Computed values

AgAl3 (P4/mmm) / rSCAN / density of states within about 0.2 eV of the Fermi energy 0.327 states/eV per atom
Au2 Lu1 (I4/mmm, no. 139), on the lattice of ScAu2 / PBE / density of states within about 0.2 eV of the Fermi energy 0.310 states/eV per atom / ⟨vF⟩ 7.294 10⁵ m/s
CoCuAl2 (Fm-3m) / PBEsol / density of states within about 0.2 eV of the Fermi energy 0.509 states/eV per atom / ⟨vF⟩ 5.606 10⁵ m/s / polycrystalline shear modulus in the Voigt-Reuss-Hill approximation 70.42 GPa / E_Hill 184.5 GPa / elastic tensor component C11 203.3 GPa / elastic tensor component C12 141.2 GPa
body-centered cubic K, +2% uniaxial strain along [110] / PBE / density of states within about 0.2 eV of the Fermi energy 0.733 states/eV per atom / ⟨vF⟩ 8.362 10⁵ m/s
B1 CdTe / RPBE+SOC / density of states within about 0.2 eV of the Fermi energy 0.431 states/eV per atom / ⟨vF⟩ 5.073 10⁵ m/s
shandite-type Ni3Sn2S2 (R-3m, no. 166), at 5 GPa / PBE / density of states within about 0.2 eV of the Fermi energy 0.549 states/eV per atom
Li1 Mg1 (P-6m2, no. 187), on the lattice of LiPt / r2SCAN / density of states within about 0.2 eV of the Fermi energy 0.393 states/eV per atom / ⟨vF⟩ 7.949 10⁵ m/s
Al5 Pt1 (P4/mmm, no. 123) / vdW-DF-C09 / density of states within about 0.2 eV of the Fermi energy 0.391 states/eV per atom